formula; case; functional; remark; initial-state O 1s binding-energy shift (relative to its element's mean in the defect-free film) [eV]; initial-state O 1s binding-energy shift (relative to the same atom without the defect) [eV]
amorphous InGaZnO4 of low density (4.75 g/cm³); "O atom (bonded to 1 In, 1 Ga and 1 Zn; 2.48 Å from the defect) at an O vacancy holding two H (charge +2; as one H on metal and a hydroxyl; the missing O was bonded to 2 In, 1 Ga and 1 Zn; nearest metals Zn at 2.0 Å, Ga at 2.1 Å, In at 2.6 Å, In at 2.7 Å and Ga at 3.3 Å)"; DFT-r2SCAN; "not checked against measurements; a learned potential made the glass; without the cell's charged background, about 0.2 eV higher per unit of positive charge; with the core hole its sign may differ"; -0.25; 0.33
amorphous mixed oxide of indium, gallium and zinc in the atomic proportions 2:1:1; "O atom (bonded to 2 In and 1 Zn; 3.39 Å from the defect) at an O vacancy (charge 0; the missing O was bonded to 4 In; nearest metals In at 1.7 Å, In at 1.9 Å, In at 2.4 Å, In at 2.7 Å and In at 3.6 Å)"; DFT-r2SCAN; "not checked against measurements; a learned potential made the glass; with the core hole its sign may differ"; -0.04; -0.07
amorphous mixed oxide of indium, gallium and zinc in the atomic proportions 1:1:4; "O atom (bonded to 4 Zn; 3.60 Å from the defect) at interstitial H (charge +1; as a hydroxyl; nearest metals Ga at 2.5 Å, Zn at 2.5 Å, Zn at 2.5 Å, Zn at 2.6 Å and Zn at 2.9 Å)"; DFT-r2SCAN; "not checked against measurements; a learned potential made the glass; without the cell's charged background, about 0.2 eV higher per unit of positive charge; with the core hole its sign may differ"; 0.18; 0.20
amorphous In-Zn-O with In:Zn = 1:3; "O atom (bonded to 2 In and 2 Zn; 3.39 Å from the defect) at an O vacancy holding two H (charge +2; as one H on metal and a hydroxyl; the missing O was bonded to 1 In and 3 Zn; nearest metals Zn at 1.9 Å, Zn at 1.9 Å, In at 2.4 Å, Zn at 2.5 Å and Zn at 3.0 Å)"; DFT-r2SCAN; "not checked against measurements; a learned potential made the glass; without the cell's charged background, about 0.2 eV higher per unit of positive charge; with the core hole its sign may differ"; 0.57; -0.02
amorphous mixed oxide of indium, gallium and zinc in the atomic proportions 1:3:6; "O atom (bonded to 2 In and 1 Zn; 2.43 Å from the defect) at an O vacancy holding one H (charge -1; as H on metal; the missing O was bonded to 2 In, 1 Ga and 1 Zn; nearest metals In at 2.0 Å, Zn at 2.0 Å, Ga at 2.5 Å, In at 2.6 Å and Zn at 3.1 Å)"; DFT-r2SCAN; "not checked against measurements; a learned potential made the glass; the structure isn't a minimum in HSE06; metals trap two of the electrons, and in HSE06 such forms are almost never as stable as charge +1; includes a lasting rearrangement of the glass; without the cell's charged background, about 0.2 eV higher per unit of positive charge; with the core hole its sign may differ"; -0.61; -0.27
amorphous mixed oxide of indium, gallium and zinc in the atomic proportions 2:1:2; "O atom (bonded to 3 In; 3.09 Å from the defect) at an O vacancy holding two H (charge +2; as one H on metal and a hydroxyl; the missing O was bonded to 2 In and 2 Zn; nearest metals In at 2.2 Å, In at 2.6 Å, Zn at 2.7 Å, Zn at 3.0 Å and In at 3.8 Å)"; DFT-r2SCAN; "not checked against measurements; a learned potential made the glass; the structure isn't a minimum in HSE06; without the cell's charged background, about 0.2 eV higher per unit of positive charge; with the core hole its sign may differ"; -0.67; 0.03
amorphous mixed oxide of indium, gallium and zinc in the atomic proportions 4:2:3; "O atom (neighbours Zn at 1.91 Å (which has 4 O), Zn at 1.94 Å (4 O), In at 2.01 Å (5 O); 3.25 Å from the defect) at an O vacancy (charge +2; the missing O was bonded to 1 In, 1 Ga and 1 Zn; nearest metals Zn at 2.2 Å, In at 2.2 Å, Ga at 2.3 Å, Zn at 3.3 Å and In at 3.4 Å)"; DFT-r2SCAN; "not checked against measurements; a learned potential made the glass; without the cell's charged background, about 0.2 eV higher per unit of positive charge; with the core hole its sign may differ"; -0.90; -1.37
amorphous mixed oxide of indium, gallium and zinc in the atomic proportions 1:2:1; "O atom (bonded to 1 In and 2 Ga; 2.75 Å from the defect) at an O vacancy holding two H (charge 0; as two H on metals; the missing O was bonded to 1 In, 2 Ga and 1 Zn; nearest metals Ga at 1.8 Å, Ga at 2.1 Å, In at 2.1 Å, Zn at 2.6 Å and Zn at 3.6 Å)"; DFT-r2SCAN; "not checked against measurements; a learned potential made the glass; with the core hole its sign may differ"; 0.28; -0.04